Cd on Si's site in alpha-quartz SiO2 (P3221) (charge +2, spin 2, about C2 symmetry, nucleus: Si with 4 O at 1.60 to 1.63 Å, 3.59 Å from the atom with the most spin, mean of 2 alike) was studied in DD-PBE0 on HSE06 geometries (remark: a lower, rearranged state exists; the ground state is unsure), where its net spin on the atom (in its Voronoi cell) equals 0.000 electrons.
the overall reaction 5 TiCl4(g) + 16 SiH2Cl2(g) ⟶ Ti5Si3(s) + 13 SiCl4(g) + 16 H2(g) was studied in ωB97M-V with measured sublimation enthalpies and rev-vdW-DF2's formation energy of the solid (remark: this method missed its lab check), where its reaction enthalpy at 298 K equals -4.52 eV.
A Si atom (bonded to 2 H and 2 N) of intact adsorbed SiH2(NHtBu)2 on bare Ru(0001) (coverage 0.63 per nm²) was studied in PBEsol ΔSCF on r2SCAN+rVV10 geometries (remark: its lab check passed, but had no case like this; at best metastable, as a reacted form is lower), where its core-level Si 2p3/2 binding energy (from the Fermi level, calibrated to one measured line) equals 100.75 eV.
The reaction Ga(C2H5)2* → GaC2H5* + H* + C2H4(g) (β-hydride elimination; the group's β H atom goes to a surface Ge atom that is three or more bonds from its site) at the two atoms of one dimer (Ge-Ga(C2H5)2 and Ge-H) on otherwise clean Si(001)-2×1 with a top layer of Ge (2.36 nm² cell) was studied in HSE06-D3(BJ)//r2SCAN+rVV10 (remark: its k-points omit Γ, so the gap may be too wide; the surface rearranged as it relaxed), where its lowest unoccupied level of the slab (after the step, with any gaseous product gone, relative to vacuum) equals -3.97 eV.